Calculated properties

NaAgS (F$\bar{4}$3m) by r2SCAN+rVV10 -> valence-band-edge weight projected onto sulfur p orbitals 69 %, VB-edge orbital contribution from Ag(d) 29 %